Compound & Symmetry & Case & Functional & Result \\
\hline
Fe5Rh3 & Im-3m & - & PBEsol & longitudinal speed of sound in a polycrystal 6.014 km/s; transverse speed of sound in a polycrystal 3.185 km/s; elastic Debye temperature 454.6 K \\
Hf2ZrS4Se2 & C2 & nanosheet, 3 layers & r2SCAN+D3(BJ) & electron affinity 5.17 eV \\
wurtzite CdTe & P63mc & P substituting for Cd, 1 in 18 & r2SCAN & net spin moment of the cell 1 μB; largest spin moment on one atom 0.432 μB \\
Hf4CoAg & P4/mmm & (1 0 1) slab, 9.1 Å film & PBEsol & surface energy 2.18 J/m² \\